| formula | case | functional | remark | result |
|---|---|---|---|---|
| F-covered monoclinic HfO2(-111), 18.3 F atoms/nm² | ligand transfer F* + Htfac → tfac* + HF (tfac = trifluoroacetylacetonate), which hands tfac to a top Hf atom (originally bonded to 5 F and 3 O), 1.31 nm² cell | HSE06-D3(BJ)//r2SCAN+rVV10 | r2SCAN+rVV10 missed its lab check on barriers; the barrier may be largely the molecule's release from another site; the starting site has a lower form; the surface is metastable, as it has a lower form | ΔE‡ relative to the adsorbed state 1.61 eV; transition-state energy vs. reactants at infinite separation 0.58 eV; E_a,rev (from the adsorbed products) 0.05 eV |
| α-cristobalite SiO2(101) with a single-silanol surface concentration of 4.9 × 10¹⁴ cm⁻² | reaction O-SiHMe2* + H2O → O-SiMe2(OH)* + H2 (co-reactant's ligand exchange; following O-H* + SiH2Me2 → O-SiHMe2* + H2; the grafted Si is bonded to one O of the surface), 1.63 nm² cell | HSE06-D3(BJ)//r2SCAN+rVV10 | r2SCAN+rVV10 missed its lab check on barriers | transition-state energy above the adsorbed reactants 1.52 eV; relative energy of the TS (separated reactants = 0) 0.87 eV; E_a,rev (from adsorbed products) 2.24 eV |
| dimerized Si(100)-(2×1), θ(H) = 1 ML, one H on every dimer atom | reaction Si-H* + CoCp(CO)2 → Si-Co(CO)2* + CpH (ligand exchange on a hydrogen-ended surface), 1.18 nm² cell | HSE06-D3(BJ)//r2SCAN+rVV10 | not checked against measurements; the saddle covers only part of the step | transition-state energy relative to the adsorbed state 1.52 eV; saddle-point energy relative to the separated reactants 1.03 eV; activation energy of the reverse reaction starting from the adsorbed products 1.65 eV; overall reaction barrier, maximum energy rise from any state to a subsequent state, including product desorption 1.52 eV |
| β-Si3N4(0001) with 6.0 F and 6.0 NH per nm² | ligand transfer F* + SOCl2 → Cl* + SOFCl, which hands Cl to a top Si atom (originally bonded to 3 N and 1 F), 1.50 nm² cell | ωB97M-V//r2SCAN+rVV10 with a CCSD(T) cluster correction | r2SCAN+rVV10 missed its lab check on barriers; a lower path may exist | ΔE‡ relative to the adsorbed state 3.08 eV; transition-state energy vs. reactants at infinite separation 2.57 eV; E_a,rev (from the adsorbed products) 2.30 eV; overall activation energy with desorption included, taken as the largest climb from any state to a later one 3.08 eV |
| clean Ge(001)-2×1 | reaction H2Se(g) → SeH* + H* (dissociative adsorption) at the two atoms of one dimer (bare Ge and bare Ge), 2.56 nm² cell | rev-vdW-DF2//r2SCAN+rVV10 | r2SCAN+rVV10 missed its lab check on barriers | transition-state energy relative to the adsorbed state 0.24 eV; saddle-point energy relative to the separated reactants -0.50 eV; reverse barrier height E_b,rev 1.08 eV |
| otherwise clean Si(001)-(2×1) surface whose top layer is Ge | reaction BCl* → B* + Cl* (decomposition of an adsorbed fragment; the group's Cl moves to a surface Ge atom that is two bonds from its site) bridging the two atoms of one dimer (Ge and Ge), 2.36 nm² cell | HSE06-D3(BJ)//r2SCAN+rVV10 | r2SCAN+rVV10 missed its lab check on barriers; a state with two lone dangling bonds may have a lower, spin-polarized form; the reference surface isn't in its lowest form | activation energy 1.52 eV; energy barrier in the reverse direction 0.54 eV |
| glassy InGaZnO4 | reaction Zn-O + H2S → Zn-SH + H-O of one molecule with one Zn-O bond, at the bond with the lowest transition state found | r2SCAN+rVV10 | barely checked against measurements; a learned potential made the glass; probably about 0.2 eV too low, to judge by coupled cluster on molecules; the search is unsure in glasses with a metal; the molecule may have easier ways to react; the attacked bond doesn't fully break; includes the molecule's move from another atom, where it may react more easily | E_act with respect to the molecule's most favorable state next to the bond 0.19 eV |
| otherwise clean InN(11-20) surface | reaction H* + H* → H2(g) (recombinative desorption) at two bonded surface atoms (In-H and N-H), 1.40 nm² cell | ωB97M-V//r2SCAN+rVV10 | r2SCAN+rVV10 missed its lab check on barriers | activation barrier 2.37 eV; activation energy of the reverse reaction starting from the adsorbed products 0.96 eV |